Computed values

| formula | symmetry | system | functional | result |
|---|---|---|---|---|
| Ga3 In1 Se3 Te1 | P3m1 | - | DSH | calculated maximum bandgap in the neighbourhood of the Fermi energy 1.580 eV; calculated energy gap between occupied and unoccupied states 1.580 eV |
| LaSc2BiO6 | Pmm2 | neutral F interstitial, 30-atom cell | r2SCAN meta-GGA | calculated maximum bandgap in the neighbourhood of the Fermi energy 2.980 eV; calculated energy gap between occupied and unoccupied states 0.325 eV |
| Ag1 Cs1 F6 Zr1 | P312 | neutral Ar$_{\mathrm{i}}$ center, supercell of 27 atoms | DFT (PBEsol) | calculated maximum bandgap in the neighbourhood of the Fermi energy 3.447 eV; calculated energy gap between occupied and unoccupied states 3.447 eV |
| Li6 O8 Sb1 V1 | P2 | - | HSE06 hybrid DFT | E$_{mix}$ (ref. Li$_3$VO$_4$ and Li$_3$SbO$_4$, both P2/c) 6.187 meV atom⁻¹ |
| Au1 Pd2 Rh1 Sc4 | R$\bar{3}$m | neutral Pd$_{\mathrm{Au}}$ center, 32-atom supercell, referenced to the pure elements | SevenNet-0 (machine-learned potential) | E$_f$ -0.18 eV |
| AuAgIn4 | P4/mmm | Pt substituting for Ag, 1 in 4 | r2SCAN meta-GGA | lattice parameter along the a axis 4.638 Å; lattice constant c 6.564 Å; average distance from the dopant site to its 8 nearest neighbors 2.781 Å; ΔV/V (per-atom volumes) -1.375 % |
| Ga3 In3 S1 Se5 | - | Zn$_{\mathrm{Ga}}$ center (next to 1 In, 2 S and 1 Se) in a sheet, site fraction 1/9 | r2SCAN meta-GGA | lattice parameter along the a axis 3.880 Å; unit-cell parameter b 20.22 Å; geometric thickness (center to center of the outermost atoms) 5.433 Å; average distance from the dopant site to its 4 nearest neighbors 2.481 Å; relative variation of the area per atom 0.780 % |
| H1 In1 K1 Sb1(11$\bar{2}$0) surface | R3m | film 13.6 angstroms in thickness | DFT (PBEsol) | E$_{surf}$ 0.39 J m-2 |